Simulation summary

| Compound | Space group | Case | Method | Remark | Result |
|---|---|---|---|---|---|
| 2H-aluminum nitride | - | vacant N site next to Hf incorporated on the Al sublattice, charge +1, spin 1/2, about Cs symmetry, nucleus: Al with 4 N at 1.87 to 1.90 Å, 5.34 Å from the atom with the most spin, mean of 2 alike | HSE06 | rough, as it's sensitive to the k-mesh; the isotropic part lacks core polarization | principal ²⁷Al hyperfine value (smallest in size) 9.14 MHz; principal ²⁷Al hyperfine value (middle in size) 9.20 MHz; principal ²⁷Al hyperfine value (largest in size) 13.9 MHz |
| amorphous InGaO_x (In/Ga = 2/1) | - | O atom (bonded to 3 In and 1 Ga; 2.74 Å from the defect) at an O vacancy holding one H (charge +1; as H on metal; the missing O was bonded to 4 In; nearest metals In at 2.0 Å, In at 2.2 Å, In at 2.3 Å, In at 2.6 Å and In at 3.6 Å) | r2SCAN | not checked against measurements; a learned potential made the glass; without the cell's charged background, about 0.2 eV higher per unit of positive charge; with the core hole its sign may differ | initial-state O 1s binding-energy shift (relative to its element's mean in the defect-free film) 0.00 eV; initial-state O 1s binding-energy shift (relative to the same atom without the defect) 0.19 eV |
| rhombohedral lanthanum aluminate | #167 | Nb incorporated on the Al sublattice | DD-RSH-CAM | less sure for a partly filled d or f shell; r2SCAN misplaces the host's 4f levels; the host's gap may be too wide | transition level above valence band (+2/+1) 4.56 eV; transition level below conduction band (+2/+1) 1.86 eV; transition level above valence band (+1/0) 5.15 eV; transition level below conduction band (+1/0) 1.26 eV; transition level above valence band (0/-1) 5.78 eV; transition level below conduction band (0/-1) 0.64 eV |
| 4H-silicon carbide | - | vacant Si site next to As incorporated on the Si sublattice, hexagonal and quasi-cubic Si sites, net spin 3 μB at charge 0 and 2 μB at charge -1, metastable configuration at charge -1 | DD-r²SCAN | the same atoms are lower as another defect; the spin is unsure; such barriers missed their lab check, and real ones can be far lower | Marcus capture barrier (electron capture at charge 0) 0.92 eV; Marcus capture barrier (hole capture at charge -1) 2.37 eV |
| tungsten carbide | #187 | freestanding nanowire (growth direction [2-1-10], diameter 1.54 nm), 52 atoms per unit cell, composition W26C26, competing magnetic state with local moments up to 0.1 μ_B summing to 0.1 μ_B | RPBE on rescaled r²SCAN geometries | functionals differ widely on its moments; its moments gain little, and may vanish with more k-points | relative energy per 52-atom cell (above its spin state with moments of up to 0.09 μB that sum to 0.17 μB) 0.001 eV |
| alpha-alumina | #167 | Cl incorporated on the O sublattice next to C incorporated on the Al sublattice, charge 0, C1 symmetry, local vibrational mode: the highest of 2 | r2SCAN | its lab check passed, but had no case like this | harmonic wavenumber 1087 cm-1; harmonic wavenumber (¹³C in place of ¹²C at the defect's C) 1060 cm-1; harmonic wavenumber (¹⁸O in place of ¹⁶O at an O 1.38 Å from the defect's C) 1072 cm-1 |
| α-cristobalite SiO2(101) with 4.9 single silanols per nm² | - | band of the skeletal bend at C bonded to three C and O (mixed with the skeletal bend at Hf bonded to two Cl and three O; rock of CH3 bonded to C; one mode per cell) at the reacting site after the step O-HfCl3* + tBuOH → O-HfCl2(OtBu)* + HCl (earlier: HfCl4 binds at O-H and loses Cl as HCl), 1.6 nm² cell | PBEsol | not checked against measurements; the product may have lower forms | infrared intensity (per cell, field normal to the surface) 0.5 km/mol |
| anatase titanium dioxide | - | Y incorporated on the Ti sublattice next to N incorporated on the O sublattice, charge +1, spin 1/2, about Cs symmetry, nucleus: Ti with 5 O at 1.79 to 2.03 Å and 1 N at 2.13 Å, 2.13 Å from the atom with the most spin | HSE06 | - | principal ⁴⁷Ti hyperfine value (smallest in size) 1.79 MHz; principal ⁴⁷Ti hyperfine value (middle in size) 1.96 MHz; principal ⁴⁷Ti hyperfine value (largest in size) 2.55 MHz; core-polarization part of the isotropic ⁴⁷Ti hyperfine coupling -0.44 MHz |